DFT results

Task: estimate the r2SCAN molecular dynamics result for the recoil ejection of O from the surface of clean Cu(111) + 9.1 O/nm² (kick along the outward normal to the O atom, which has 4 O-Cu bonds to the surface and lies 1.45 Å below the highest atom, 0.66 nm² cell at 0 K, one trajectory after a recoil of 7.426 eV).
Answer: potential energy change ΔV at 57.93 fs along the trajectory 5.64 eV, potential energy change ΔV at 70.76 fs along the trajectory 5.82 eV and potential energy change ΔV at 86.72 fs along the trajectory 5.95 eV